{"formula": "γ-H4NI", "xc": "HSE06+D3", "volume [Å³/atom]": 14}